Calculations on AlAsO4 (I-4) with derived from diffusion Monte Carlo on cohesion (with LDA's fixed nodes) and from the RPA on formation and cohesion (on r²SCAN's orbitals) yield a RPA underestimate of E_coh of 0.28 eV/atom.
With derived from diffusion Monte Carlo on cohesion (with LDA's fixed nodes) and from the RPA on formation and cohesion (on r²SCAN's orbitals), we obtain for LiAlC2O6 (#148) a RPA underestimate of E_coh of 0.32 eV/atom.
With derived from diffusion Monte Carlo on cohesion (with LDA's fixed nodes) and from the RPA on formation and cohesion (on r²SCAN's orbitals), we obtain for B2O3 (#167) a RPA underestimate of E_coh of 0.44 eV/atom.
Calculations on SrO (#194) with derived from diffusion Monte Carlo on cohesion (with LDA's fixed nodes) and from the RPA on formation and cohesion (on r²SCAN's orbitals) yield a RPA underestimate of E_coh of 0.17 eV/atom.